Within HSE, Si on Hf's site next to Sn on Hf's site in monoclinic HfO2 (P21/c) (charge +1, spin 1/2, about C1 symmetry, nucleus: Hf with 7 O at 2.02 to 2.31 Å, 2.14 Å from the atom with the most spin) (remark: the isotropic part lacks core polarization) is found to have an isotropic component of the ¹⁷⁷Hf hyperfine tensor of -14.1 MHz and a ¹⁷⁷Hf anisotropic hyperfine parameter b (A∥ = a + 2b) of -0.33 MHz.